Calculated properties

Formula & Theory & Remark & E$_{th}$ (thermochemical, 0 K) [eV] \\
\hline
gas-phase ion-pair formation e⁻ + NbF5(NHMe2) → NbF5⁻ + HNMe2⁺ + e⁻ & PBE0-D3(BJ)//ωB97X-D3(BJ) & not checked against measurements & 7.54 \\
dissociative electron capture by isolated Ni(CO)(PH$_{3}$) giving neutral CO and a loosely bound Ni(PH$_{3}$)⁻ complex & PBE0-D3(BJ)//ωB97X-D3(BJ) & not checked against measurements; the double hybrid and the other functionals disagree & 1.69 \\
gas-phase dissociative ionization e⁻ + Sn(allyl)Me3 → Sn(allyl)Me2⁺ + CH3 + 2 e⁻ & CCSD(T)//ωB97X-D3(BJ) & not checked against measurements & 9.09 \\
reaction ReOF$_{4}$(g) + e⁻ → ReF$_{4}$(g) + O⁻(g) & CCSD(T)//ωB97X-D3(BJ) & not checked against measurements; some of this molecule's thresholds have a large triples correction & 4.89 \\